Computed values

β-Ga2O3 in C2/m, Sr on Ga's site, charge +1, spin 1, on the Ga site with 6 O at a mean 2.00 Å, about Cs symmetry, nucleus: O with 2 Ga at 1.89 to 2.07 Å and 1 Sr at 2.39 Å, with the most spin, mean of 2 alike
functional: HSE06 hybrid DFT
remark: a lower, rearranged state exists
¹⁷O hyperfine coupling (Axx + Ayy + Azz)/3: -44.6 MHz
uniaxial hyperfine constant b of the oxygen-17 nucleus (A∥ = a + 2b): -48.1 MHz
electric quadrupole interaction constant eQV_zz/h of O-17: -9.84 MHz
nuclear quadrupole coupling asymmetry η: 0.81
spin-up minus spin-down electron count in the atom's Voronoi cell: 0.626 electrons
PAW-sphere s spin population of the atom: 0.015 electrons

corundum (Al2O3), calcium–germanium complex (Ca_Al–Ge_Al), charge +2, spin 1, about C1 symmetry, nucleus: O with 3 Al at 1.86 to 1.93 Å and 1 Ca at 2.14 Å, 2.14 Å from the atom with the most spin
functional: DD-PBE0 on HSE06 geometries
¹⁷O hyperfine coupling (Axx + Ayy + Azz)/3: -35.5 MHz
uniaxial hyperfine constant b of the oxygen-17 nucleus (A∥ = a + 2b): -33.0 MHz
electric quadrupole interaction constant eQV_zz/h of O-17: -6.08 MHz
spin-up minus spin-down electron count in the atom's Voronoi cell: 0.391 electrons

monoclinic HfO2 in P21/c, S on O's site next to Sc on Hf's site, charge 0, spin 1/2, on the O site with 3 Hf at a mean 2.08 Å, about C1 symmetry, nucleus: O with 3 Hf at 2.08 to 2.15 Å, 2.99 Å from the atom with the most spin
functional: HSE06 hybrid DFT
remark: this charge is never the stable one
¹⁷O hyperfine coupling (Axx + Ayy + Azz)/3: -7.41 MHz
uniaxial hyperfine constant b of the oxygen-17 nucleus (A∥ = a + 2b): -4.20 MHz
electric quadrupole interaction constant eQV_zz/h of O-17: 1.85 MHz
nuclear quadrupole coupling asymmetry η: 0.54
spin-up minus spin-down electron count in the atom's Voronoi cell: 0.028 electrons
PAW-sphere s spin population of the atom: 0.001 electrons

monoclinic ZrO2, fluorine–gallium complex (F_O–Ga_Zr), charge +1, spin 1/2, on the O site with 3 Zr at a mean 2.09 Å, about C1 symmetry, nucleus: O with 3 Zr at 2.03 to 2.18 Å, 2.91 Å from the atom with the most spin
functional: DD-PBE0 on HSE06 geometries
remark: a lower, rearranged state exists
¹⁷O hyperfine coupling (Axx + Ayy + Azz)/3: -4.17 MHz
uniaxial hyperfine constant b of the oxygen-17 nucleus (A∥ = a + 2b): -4.93 MHz
electric quadrupole interaction constant eQV_zz/h of O-17: -1.00 MHz
spin-up minus spin-down electron count in the atom's Voronoi cell: 0.027 electrons

HfZrO4 in Pc, lanthanum–tungsten complex (La_Zr–W_Hf), polar orthorhombic phase, Hf and Zr in alternate (001) planes, charge 0, spin 1/2, about C1 symmetry, nucleus: O with 1 W at 1.98 Å, 2 Zr at 2.15 to 2.27 Å and 1 Hf at 2.38 Å, 1.98 Å from the atom with the most spin
functional: HSE06 hybrid DFT
¹⁷O hyperfine coupling (Axx + Ayy + Azz)/3: 1.46 MHz
uniaxial hyperfine constant b of the oxygen-17 nucleus (A∥ = a + 2b): -4.63 MHz
electric quadrupole interaction constant eQV_zz/h of O-17: -2.56 MHz
nuclear quadrupole coupling asymmetry η: 0.70
spin-up minus spin-down electron count in the atom's Voronoi cell: 0.028 electrons
atomic p spin population ρp (PAW sphere): 0.004 electrons

cubic Y2O3, cobalt replacing yttrium (Co_Y), charge +2, spin 3, on the Y site with 6 O at a mean 2.28 Å, about C1 symmetry, nucleus: O with 1 Co at 1.83 Å and 3 Y at 2.40 to 2.46 Å, 1.83 Å from the atom with the most spin
functional: r²SCAN on HSE06 geometries
remark: a lower, rearranged state exists; in a test radical the isotropic part was over 25% off the all-electron value
¹⁷O hyperfine coupling (Axx + Ayy + Azz)/3: -14.9 MHz
uniaxial hyperfine constant b of the oxygen-17 nucleus (A∥ = a + 2b): -2.67 MHz

tetragonal HfSiO4 in I41/amd, boron–yttrium complex (B_Si–Y_Hf), charge -1, spin 1/2, about Cs symmetry, nucleus: O with 1 Si at 1.63 Å and 2 Hf at 2.12 to 2.24 Å, 4.56 Å from the atom with the most spin, mean of 2 alike
functional: DD-PBE0 on HSE06 geometries
¹⁷O hyperfine coupling (Axx + Ayy + Azz)/3: -2.44 MHz
uniaxial hyperfine constant b of the oxygen-17 nucleus (A∥ = a + 2b): -2.39 MHz
spin-up minus spin-down electron count in the atom's Voronoi cell: 0.012 electrons

quartz (SiO2) in P3221, sulfur–fluorine complex (S_O–F_i), charge 0, spin 1/2, about C1 symmetry, nucleus: O with 2 Si at 1.61 to 1.62 Å, 2.88 Å from the atom with the most spin
functional: r²SCAN on HSE06 geometries
remark: in a test radical the isotropic part was over 25% off the all-electron value
¹⁷O hyperfine coupling (Axx + Ayy + Azz)/3: -16.4 MHz
uniaxial hyperfine constant b of the oxygen-17 nucleus (A∥ = a + 2b): -4.24 MHz

MgO in Fm-3m, Ti on Mg's site next to a vacancy of Mg, charge +2, spin 1, about C2v symmetry, nucleus: O with 6 Mg at 2.08 to 2.14 Å, 2.94 Å from the atom with the most spin, mean of 2 alike
functional: DD-PBE0 on HSE06 geometries
remark: HSE06, which gave the structure, may spread the hole too far
¹⁷O hyperfine coupling (Axx + Ayy + Azz)/3: -1.24 MHz
uniaxial hyperfine constant b of the oxygen-17 nucleus (A∥ = a + 2b): -2.28 MHz
electric quadrupole interaction constant eQV_zz/h of O-17: -0.72 MHz
spin-up minus spin-down electron count in the atom's Voronoi cell: 0.024 electrons